Calculated properties

- Cs4Mo3O10(OH)2 (P1, no. 1): r2SCAN atomic volume 20 Å³ per atom
- Al3Sc containing 3% tantalum in place of scandium: VASP (PBEsol), unrelaxed APB energy on the glide plane 669 mJ/m², cross-slip plane antiphase boundary energy 492 mJ/m², relative lattice constant change Δa/a due to the solute -0.470 %
- H|Si2|Cl at +0.5% strain with 17×10¹² holes per cm²: r2SCAN electric-field-induced band gap shift -31 meV, VG -1.68 V, capacitive effective thickness 1.73 nm
- Pd3Ga4 (R-3m, no. 166): r2SCAN calculated E_gap 0.0 eV